Computed values

* AgHfO(AsO4) [C2/c]: DFT-r2SCAN hole mass (at 13° from the normal to the ab plane) 6.0 m_e, hole mass (at 13° from a) 7.7 m_e, hole mass (along b) 25 m_e
* Ca2Ag3USe6 [C2/m]: r2SCAN+rVV10 hole mass (at 15° from c) 0.88 m_e, hole mass (at 15° from the normal to the bc plane) 1.9 m_e, hole mass (along b) 2.1 m_e